α-cristobalite SiO2(101) with 4.9 single silanols per nm², band of the C-H stretch of CH bonded to two C and Ru (4 modes per cell) at the reacting site after the step O-H* + Ru(EtCp)(dmpd) → O-Ru(EtCp)* + Hdmpd (dmpd = 2,4-dimethylpentadienyl), 1.6 nm² cell
functional: r²SCAN+rVV10
remark: such values missed their lab check in r2SCAN+rVV10; the product may have lower forms
harmonic frequency ω of the band's lowest-frequency mode: 3190 cm⁻¹
harmonic wavenumber of the highest mode in the band: 3216 cm⁻¹

otherwise H-covered Si(110), band of the antisymmetric Si-H stretch of SiH3 bonded to Si (2 modes per cell) at the reacting site before the step Si2H5* → SiH* + SiH4(g) (at two bonded surface atoms (Si-Si2H5 and Si-H)), 1.3 nm² cell
functional: r²SCAN+rVV10
harmonic frequency ω of the band's lowest-frequency mode: 2216 cm⁻¹
harmonic wavenumber of the highest mode in the band: 2221 cm⁻¹

NH2/H-terminated AlN(10-10) (one NH2 on each surface Al, one H on each surface N), band of the symmetric C-H stretch of CH3 bonded to C (3 modes per cell) at the reacting site after the step N-H* + Hf(NEtMe)4 → N-Hf(NEtMe)3* + HNEtMe, 0.9 nm² cell
functional: r²SCAN+rVV10
remark: noisy force constants; the product may have lower forms
harmonic frequency ω of the band's lowest-frequency mode: 3009 cm⁻¹
harmonic wavenumber of the highest mode in the band: 3019 cm⁻¹

OH-terminated α-Al2O3(0001) with 15.3 bridging OH nm⁻², band of the bend of OH bonded to two Al (2 modes per cell) at the reacting site after the step O-H* + SiH2Cl2 → O-SiH2Cl* + HCl, 1.4 nm² cell
functional: r²SCAN+rVV10
remark: such values missed their lab check in r2SCAN+rVV10; the product may have lower forms; less sure, as it couples to atoms that were held
harmonic frequency ω of the band's lowest-frequency mode: 853 cm⁻¹
harmonic wavenumber of the highest mode in the band: 861 cm⁻¹
ν̃_harm (E ⊥ surface): 859 cm⁻¹
harmonic wavenumber ν̃ probed by an in-plane electric field: 853 cm⁻¹

NH2/NH-terminated β-Si3N4(0001) (6.0 NH2 nm⁻², 6.0 NH nm⁻²), band of the antisymmetric N-H stretch of NH2 bonded to Si (2 modes per cell) at the reacting site after the step N-H* + Hf(NEtMe)4 → N-Hf(NEtMe)3* + HNEtMe, 1.5 nm² cell
functional: r²SCAN+rVV10
remark: such values missed their lab check in r2SCAN+rVV10; the product may have lower forms
harmonic frequency ω of the band's lowest-frequency mode: 3569 cm⁻¹
harmonic wavenumber of the highest mode in the band: 3595 cm⁻¹

amorphous Si2N2O with 1.7 NH2, 3.4 OH and 3.4 NH per nm², band of the Si-O stretch of OH bonded to Si (the lower in wavenumber of 2 such; 2 modes per cell), 1.2 nm² cell
functional: r²SCAN+rVV10
remark: such values missed their lab check in r2SCAN+rVV10; one small patch, and a learned potential made the glass
harmonic frequency ω of the band's lowest-frequency mode: 861 cm⁻¹
harmonic wavenumber of the highest mode in the band: 890 cm⁻¹
ν̃_harm (E ⊥ surface): 863 cm⁻¹
harmonic wavenumber ν̃ probed by an in-plane electric field: 888 cm⁻¹

otherwise H-passivated (110) surface of Ge, band of the bend of GeH bonded to three Ge (4 modes per cell) at the reacting site before the step H2S(g) → SH* + H* (at two bonded surface atoms (bare Ge and bare Ge)), 1.4 nm² cell
functional: r²SCAN+rVV10
harmonic frequency ω of the band's lowest-frequency mode: 569 cm⁻¹
harmonic wavenumber of the highest mode in the band: 580 cm⁻¹

clean monoclinic HfO2(-111) surface, band of the rock of CH3 bonded to N (the 2nd highest in wavenumber of 3 such; 3 modes per cell) at the reacting site after the step SiMe3(NMe2) → SiMe3* + NMe2*, 1.3 nm² cell
functional: r²SCAN+rVV10
remark: such values missed their lab check in r2SCAN+rVV10; the product may have lower forms
harmonic frequency ω of the band's lowest-frequency mode: 1117 cm⁻¹
harmonic wavenumber of the highest mode in the band: 1141 cm⁻¹